First-principles data

Q: What does ωB97M-V//ωB97X-D3(BJ) give for gaseous Mo(tBu)F5 (name: (tert-butyl)pentafluoromolybdenum)?
A: The proportion of C 2p character in the vertically ionised molecular orbital is 38 %, the proportion of Mo 4d character in the vertically ionised molecular orbital is 28 %, the proportion of F 2p character in the vertically ionised molecular orbital is 16 %, the proportion of H 1s character in the vertically ionised molecular orbital is 12 % and the RMS radius of the orbital vacated by vertical ionization is 1.9 Å.

Q: What does ωB97M-V//ωB97X-D3(BJ) give for gaseous RhCp(C4H6) (name: (butadiene)(cyclopentadienyl)rhodium)?
A: The proportion of C 2p character in the vertically ionised molecular orbital is 59 %, the proportion of Rh 4d character in the vertically ionised molecular orbital is 34 % and the RMS radius of the orbital vacated by vertical ionization is 2.0 Å.

Q: What does ωB97M-V//ωB97X-D3(BJ) give for gaseous GaCpCl2 (name: dichloro(cyclopentadienyl)gallium)?
A: The proportion of C 2p character in the vertically ionised molecular orbital is 88 %, the proportion of Cl 3p character in the vertically ionised molecular orbital is 7 % and the RMS radius of the orbital vacated by vertical ionization is 1.9 Å.

Task: estimate the ωB97M-V//ωB97X-D3(BJ) result for gaseous ZnMe(iBu) (name: isobutyl(methyl)zinc).
Answer: proportion of C 2p character in the vertically ionised molecular orbital 80 %, proportion of H 1s character in the vertically ionised molecular orbital 9 %, proportion of C 2s character in the vertically ionised molecular orbital 5 %, fraction of the vertically ionized orbital outside the occupied free-atom shells 4 % and RMS radius of the orbital vacated by vertical ionization 2.1 Å

Task: estimate the ωB97M-V//ωB97X-D3(BJ) result for gaseous AuMe(CO) (name: carbonyl(methyl)gold).
Answer: proportion of C 2p character in the vertically ionised molecular orbital 50 %, proportion of Au 6s character in the vertically ionised molecular orbital 31 %, proportion of Au 5d character in the vertically ionised molecular orbital 11 % and RMS radius of the orbital vacated by vertical ionization 1.6 Å

Q: What does ωB97M-V//ωB97X-D3(BJ) give for gaseous CH2NH2 (name: aminomethyl radical)?
A: The proportion of C 2p character in the vertically ionised molecular orbital is 67 %, the proportion of N 2p character in the vertically ionised molecular orbital is 27 % and the RMS radius of the orbital vacated by vertical ionization is 1.4 Å.

Task: estimate the ωB97M-V//ωB97X-D3(BJ) result for gaseous LiMe (name: methyllithium).
Answer: proportion of C 2p character in the vertically ionised molecular orbital 83 %, proportion of Li 2s character in the vertically ionised molecular orbital 7 %, proportion of C 2s character in the vertically ionised molecular orbital 5 % and RMS radius of the orbital vacated by vertical ionization 1.3 Å

Q: What does ωB97M-V//ωB97X-D3(BJ) give for gaseous CHF2CF2 (name: 1,1,2,2-tetrafluoroethyl radical)?
A: The proportion of C 2p character in the vertically ionised molecular orbital is 55 %, the proportion of F 2p character in the vertically ionised molecular orbital is 30 %, the proportion of C 2s character in the vertically ionised molecular orbital is 8 %, the fraction of the vertically ionized orbital outside the occupied free-atom shells is 6 % and the RMS radius of the orbital vacated by vertical ionization is 1.3 Å.

Task: estimate the ωB97M-V//ωB97X-D3(BJ) result for gaseous InHEt2 (name: diethylhydridoindium).
Answer: proportion of C 2p character in the vertically ionised molecular orbital 70 %, proportion of In 5p character in the vertically ionised molecular orbital 12 %, proportion of H 1s character in the vertically ionised molecular orbital 12 % and RMS radius of the orbital vacated by vertical ionization 2.2 Å

Q: What does ωB97M-V//ωB97X-D3(BJ) give for gaseous CF3C≡CF (name: tetrafluoropropyne)?
A: The proportion of C 2p character in the vertically ionised molecular orbital is 77 %, the proportion of F 2p character in the vertically ionised molecular orbital is 17 %, the fraction of the vertically ionized orbital outside the occupied free-atom shells is 6 % and the RMS radius of the orbital vacated by vertical ionization is 1.4 Å.

Q: What does ωB97M-V//ωB97X-D3(BJ) give for gaseous P(vinyl) (name: vinylphosphorus)?
A: The proportion of C 2p character in the vertically ionised molecular orbital is 44 %, the proportion of P 3p character in the vertically ionised molecular orbital is 40 %, the proportion of H 1s character in the vertically ionised molecular orbital is 14 % and the RMS radius of the orbital vacated by vertical ionization is 1.6 Å.

Task: estimate the ωB97M-V//ωB97X-D3(BJ) result for gaseous GaMe3(PMe3) (name: trimethyl(trimethylphosphine)gallium).
Answer: proportion of C 2p character in the vertically ionised molecular orbital 75 %, proportion of Ga 4p character in the vertically ionised molecular orbital 11 %, proportion of H 1s character in the vertically ionised molecular orbital 7 %, proportion of C 2s character in the vertically ionised molecular orbital 5 % and RMS radius of the orbital vacated by vertical ionization 1.9 Å